At the r2SCAN+rVV10 level, one He atom in amorphous phase of La₂Si₂O₇ (static structure, most stable location in one simulation box, center-to-nearest-atom distance in undisturbed glass: 2.72 Å, shortest contact: He···O 2.74 Å) (remark: a learned potential made the glass) shows an ω_harm of the guest (highest mode, fixed host) of 220 cm-1 and a 2nd highest harmonic eigenfrequency of the guest with the glass immobilised of 160 cm-1.
At the r2SCAN+rVV10 level, one NH3 molecule in Si₄₄O₆₆ model of amorphous SiOₓ with x = 1.5 (at one cell's bottleneck, in a ring of 9 Si and 6 O atoms, centred 1.85 Å from the nearest atom of the undisturbed glass, closest contact H to O 1.90 Å, at the transition state) (remark: the glass is a bond-switching model; for the intact gas, which may also react with the glass) shows an ω_harm of the guest (highest mode, fixed host) of 3570 cm-1, a 2nd highest harmonic eigenfrequency of the guest with the glass immobilised of 3550 cm-1, a 3rd highest guest harmonic frequency in the frozen-host approximation of 3460 cm-1, a 4th highest harmonic frequency from the guest-only partial Hessian of 1670 cm-1, a 5th highest harmonic frequency from the guest-only partial Hessian of 1630 cm-1 and a 6th highest harmonic frequency from the guest-only partial Hessian of 1230 cm-1.
According to r2SCAN+rVV10, one triplet O2 molecule in amorphous phase of TiSi₂O₆ (static structure, most stable location in one simulation box, center-to-nearest-atom distance in undisturbed glass: 2.61 Å, shortest contact: O···Ti 2.57 Å) (remark: a learned potential made the glass; the search can miss sites where the gas takes an electron or reacts) has an ω_harm of the guest (highest mode, fixed host) of 1620 cm-1, a 2nd highest harmonic eigenfrequency of the guest with the glass immobilised of 180 cm-1, a 3rd highest guest harmonic frequency in the frozen-host approximation of 170 cm-1, a 4th highest harmonic frequency from the guest-only partial Hessian of 160 cm-1, a 5th highest harmonic frequency from the guest-only partial Hessian of 100 cm-1 and a 6th highest harmonic frequency from the guest-only partial Hessian of 80 cm-1.
According to r2SCAN+rVV10, one N2 molecule in Si-rich a-SiN:H with 13 at.% H (Si₅₂N₅₆H₁₆ model) (TS at the bottleneck of a single cell, center 1.81 Å from the nearest atom of the guest-free glass, closest contact d(N···N) = 2.21 Å) (remark: the glass is a bond-switching model; for the intact gas, which may also react with the glass; the gas reacts beyond the saddle; the gas is partly an ion, which semilocal DFT favours) has an ω_harm of the guest (highest mode, fixed host) of 2180 cm-1, a 2nd highest harmonic eigenfrequency of the guest with the glass immobilised of 500 cm-1, a 3rd highest guest harmonic frequency in the frozen-host approximation of 420 cm-1, a 4th highest harmonic frequency from the guest-only partial Hessian of 300 cm-1 and a 5th highest harmonic frequency from the guest-only partial Hessian of 240 cm-1.
According to r2SCAN+rVV10, one H2 molecule in amorphous ZnSnO3 (at one cell's bottleneck, centred 1.66 Å from the nearest atom of the undisturbed glass, closest contact H to O 1.68 Å, at the transition state) (remark: a learned potential made the glass; for the intact gas, which may also react with the glass; the gas reacts beyond the saddle; the energy may include a settling of the glass; a lower path may be missing) has an ω_harm of the guest (highest mode, fixed host) of 3790 cm-1, a 2nd highest harmonic eigenfrequency of the guest with the glass immobilised of 1070 cm-1, a 3rd highest guest harmonic frequency in the frozen-host approximation of 920 cm-1, a 4th highest harmonic frequency from the guest-only partial Hessian of 730 cm-1 and a 5th highest harmonic frequency from the guest-only partial Hessian of 570 cm-1.